{"compound": "Pr3BiTe2", "space_group": "Cmmm", "method": "r2SCAN+rVV10", "density ρ [g/cm³]": 7.37, "energy relative to competing phases [meV atom⁻¹]": 0, "electronic density of states at the Fermi level N(E_F) [per eV per atom]": 0.45}
{"compound": "triclinic Sr4ZrN4", "space_group": "P-1", "method": "r2SCAN", "density ρ [g/cm³]": 4.65, "energy relative to competing phases [meV atom⁻¹]": -50, "cohesion energy [eV per atom]": 4.69}
{"compound": "tetragonal BaPbCl2F2", "space_group": "P4/nmm", "method": "r2SCAN+rVV10", "density ρ [g/cm³]": 5.85, "energy relative to competing phases [meV atom⁻¹]": 13, "cohesion energy [eV per atom]": 4.51}
{"compound": "BaCu3Sn4O12", "space_group": "Im-3", "method": "r2SCAN+U", "density ρ [g/cm³]": 7.11, "energy relative to competing phases [meV atom⁻¹]": 38}
{"compound": "monoclinic ZrTe3", "space_group": "P21/m", "method": "r2SCAN+D4", "density ρ [g/cm³]": 6.58, "electronic density of states at the Fermi level N(E_F) [per eV per atom]": 0.301, "observed": "density 6970 kg/m³"}
{"compound": "orthorhombic NiTe2O5", "space_group": "Pnma", "method": "r2SCAN+U", "density ρ [g/cm³]": 5.68, "energy relative to competing phases [meV atom⁻¹]": 8, "observed": "density 5.71 g/cm³ (single crystal)"}
{"compound": "NaNi3O6", "space_group": "C2/m", "method": "r2SCAN", "density ρ [g/cm³]": 4.27, "energy relative to competing phases [meV atom⁻¹]": -11, "cohesion energy [eV per atom]": 4.39}
{"compound": "tetragonal CsHgIn6", "space_group": "P4/mmm", "method": "r2SCAN", "density ρ [g/cm³]": 6.93, "energy relative to competing phases [meV atom⁻¹]": 1, "cohesion energy [eV per atom]": 2.12, "electronic density of states at the Fermi level N(E_F) [per eV per atom]": 0.31}